DFT results

formula	space group	functional	result
AuScSe2	R-3m	r²SCAN+rVV10	ab-plane effective electron mass 1.7 m₀; effective mass of electrons along the crystallographic c axis 0.13 m₀
ReGaSi	P4/nmm	DFT (r2SCAN)	ab-plane effective electron mass 0.61 m₀; effective mass of electrons along the crystallographic c axis 0.41 m₀
CsBe₂P₃O₁₀	C2/c	DFT (r2SCAN)	me* (4° from [10−1]) 0.53 m₀; b-axis electron effective mass 0.54 m₀; me* (15° from [101]) 0.56 m₀
C18H16CoN6O2S2	P-1	r²SCAN+rVV10	me* (5° from [1−1−1]) 28 m₀
Ta₂Ir₂AlSb	I-42d	DFT (r2SCAN)	ab-plane effective electron mass 0.28 m₀; effective mass of electrons along the crystallographic c axis 0.45 m₀
LaPdF₇	P2₁/c	DFT (r2SCAN)	electron effective mass at 9° from the c axis 8.0 m₀; CB effective mass me* at 9° from the a* direction 27 m₀; b-axis electron effective mass 35 m₀
Na₂Cd(SO₄)₂	C2/c	DFT (r2SCAN)	CB effective mass me* at 6° from the a* direction 0.47 m₀; conduction-band effective mass normal to that direction 0.65 m₀
RbCuBr₂F	P2₁/m	r²SCAN+rVV10	b-axis electron effective mass 2.3 m₀; me* (4° from [10−1]) 33 m₀; me* (11° from [101]) 45 m₀
Li₂NiSnO₄	I-4m2	r²SCAN+U	ab-plane effective electron mass 0.40 m₀; effective mass of electrons along the crystallographic c axis 0.53 m₀
Li₂ThSnCl₈	P-1	r²SCAN+rVV10	effective mass of electrons along the crystallographic c axis 1.2 m₀; me* (21° from [110]) 23 m₀; me* (22° from [1−10]) 30 m₀
Cs3TmY2Te6	C2/m	r²SCAN+rVV10	b-axis electron effective mass 0.41 m₀; electron effective mass along a 0.42 m₀; out-of-plane (⊥ ab) electron effective mass m* 0.60 m₀
C₁₀H₁₄Cl₃NO₅	P2₁	r²SCAN+rVV10	effective electron mass at 2° to the a direction 5.6 m₀; b-axis electron effective mass 9.7 m₀; electron effective mass at 2° from the normal to the ab plane 16 m₀